Computed values

Crystal	Symmetry	Method	Static relative permittivity ε$_{r}$ screening a point charge
cubic BiLiSe$_{2}$	#227	r2SCAN+rVV10	82.9
CdAl2S4	Pnma	DFT-r2SCAN	11.7
emplectite (BiCuS$_{2}$)	-	DFT-PBEsol	26.6
orthorhombic ordered Hg$_{0.6}$Cd$_{0.4}$BeTe$_{2}$	#33	r2SCAN+rVV10	11.9